Compound; Symmetry; Method; Result
Fr4InSbCl12; P4/mmm; r2SCAN+rVV10; "electrons per atom (filled shells, In 5s) 0.8; band centre from the valence band top (filled shells, In 5s) -5.41 eV; electrons per atom (filled shells, In 5p) 1.4; electrons per atom (filled shells, Sb 5s) 1.3; band centre from the valence band top (filled shells, Sb 5s) -11.05 eV; electrons per atom (filled shells, Sb 5p) 2.2"
C14H15NO; P-1; r2SCAN+rVV10; "electrons per atom (filled shells, C 2p) 2.8; band centre from the valence band top (filled shells, C 2p) -4.86 eV; electrons per atom (filled shells, H 1s) 0.6; band centre from the valence band top (filled shells, H 1s) -5.77 eV; electrons per atom (filled shells, O 2p) 4.7; band centre from the valence band top (filled shells, O 2p) -4.91 eV"